At the r2SCAN level, VOsB4 in P63/mmc shows a volume of 8.6 Å³ per atom.
At the r2SCAN level, cubic CdZn26S27 (cadmium zinc sulfide) in F-43m shows a volume of 19.8 Å³ per atom.